Computed values

| compound | case | method | remark | ¹⁷O quadrupolar coupling constant C_Q [MHz] |
|---|---|---|---|---|
| amorphous Ga-Zn oxide (Ga:Zn = 5:1) | O atom (bonded to 2 Ga and 1 Zn; 2.38 Å from the defect) at an O vacancy holding two H (charge +2; as one H on metal and a hydroxyl; the missing O was bonded to 3 Ga; nearest metals Ga at 1.8 Å, Ga at 2.0 Å, Ga at 2.2 Å, Ga at 3.1 Å and Zn at 3.6 Å) | LAK on r²SCAN geometries | such values missed their lab check; a learned potential made the glass | 5.01 |